{"compound": "O-deficient site (V_O) with 2 H added, close to the a-HfO2/a-InGaZn4O7 interface", "system": "a-InGaZn4O7 side of interface 1, d = 0.6 Å", "method": "TASK", "remark": "one site in one model; the passivant doesn't stay bonded at the defect; a nearby site is lower; a lower state of another sort isn't counted; the same calculation in HSE06 missed its lab check", "Fermi level above the amorphous InGaZn4O7 VBM at which charge states +4 and +2 have equal formation energy [eV]": 1.16}
{"compound": "Co(CO)2 adsorbed on Co/Si-terminated CoSi2(110)", "method": "rev-vdW-DF2", "remark": "some starts fell apart, so it may be short-lived", "q_Bader(ads) [e]": -0.39, "ΔΦ upon adsorption (1 adsorbate per 1.21 nm²) [eV]": 0.36, "highest unscaled harmonic adsorbate frequency ω_max [1/cm]": 1990}
{"compound": "wurtzite Zn0.67Mg0.33O with uncompensated vacancies on 2.08% of the O sites", "system": "stress-free, one quasi-random Zn32Mg16O47 cell, lowest unconstrained path found for polarization reversal in 48 formula units", "method": "HSE06 on r²SCAN+rVV10 geometries", "remark": "not checked against measurements; its saddle is one of uniform reversal", "energy barrier for polarization reversal [meV per formula unit]": 70.3}
{"compound": "H-covered Si(100)-p(2×1) with all dimers doubly occupied (one H per dimer Si)", "system": "C atom (in C2H6N; bonded to 3 H and N; one of 2 alike) of reacted Sn(NMe2)4 (split into C6H18N3Sn (on Si) and C2H6N (on Si)), at a coverage of 0.85/nm²", "method": "PBEsol ΔSCF on r²SCAN+rVV10 geometries", "remark": "its lab check passed, but had no case like this; other products may be lower", "C 1s XPS binding energy referred to the vacuum level of the surface before adsorption and calibrated to a single measured peak [eV]": 289.71}
{"compound": "T-phase (P42/nmc) HfO2 (101) film with 6 layers of metal ions and vacuum on both sides", "system": "indexed on a 3.6 × 3.6 × 5.2 Å cell, 1×2 cell, bare, doped with 2 Y for Hf and 1 O vacancy per 89 Å² cell, dopants in the outermost cation layer", "method": "r²SCAN+rVV10", "remark": "not checked against measurements; the doped film is only metastable", "ECN_av(Y)": 5.95, "average bond length d_avg at the Y site [Å]": 2.302, "mean QTAIM charge of Y [e]": 2.25, "shortest Y–Y distance [Å]": 3.50, "shortest Y–vacancy distance d(Y–V_O) [Å]": 4.21, "change in bond vectors far from the dopant atoms (mean) [Å]": 0.13}
{"compound": "Sn-doped SiGe (F-43m, 6.25% of Ge sites substituted, 1.5×10²¹ cm⁻³)", "system": "chemically ordered alloy, periodic neutral impurities, r2SCAN lattice of the undoped host, spin-orbit coupling neglected", "method": "HSE06 on r²SCAN geometries", "remark": "not checked against measurements", "rms electron–impurity matrix element times supercell volume at momentum transfer 1.13 Å⁻¹, 0.07 eV from the band edge [eV Å³]": 18}
{"compound": "non-crystalline In–Ga–Zn oxide with [In]:[Ga]:[Zn] = 3:1:1", "system": "In atom (with a share of the trapped electrons; neighbours O at 2.12, 2.23, 2.25 and 2.28 Å; H at 2.03 Å; nearest metal Ga at 2.76 Å; 1.98 Å from the defect) at an O vacancy holding one H (charge -1; as H on metal; the missing O was bonded to 3 In and 1 Ga; nearest metals Ga at 1.4 Å, In at 2.0 Å, In at 2.5 Å, In at 3.6 Å and Ga at 3.9 Å)", "method": "LAK ΔSCF on r²SCAN geometries", "remark": "not checked against measurements; a learned potential made the glass; metals trap two of the electrons, and in HSE06 such forms are almost never as stable as charge +1; without the cell's charged background, about 0.2 eV higher per unit of positive charge", "In 3d core-level binding energy shift relative to the In average in the defect-free film [eV]": -0.22}
{"compound": "non-crystalline In–Ga–Zn oxide with [In]:[Ga]:[Zn] = 10:1:1", "system": "O atom (neighbours In at 2.06 Å (which has 4 O), In at 2.20 Å (6 O), In at 2.20 Å (6 O), In at 2.42 Å (5 O); 2.83 Å from the defect) at an O vacancy (charge 0; the missing O was bonded to 2 In and 1 Ga; nearest metals Ga at 1.8 Å, In at 2.1 Å, In at 2.6 Å, In at 3.1 Å and In at 3.2 Å)", "method": "LAK ΔSCF on r²SCAN geometries", "remark": "not checked against measurements; a learned potential made the glass; it may ionize in a larger cell", "O 1s core-level binding energy shift relative to the O average in the defect-free film [eV]": 0.44}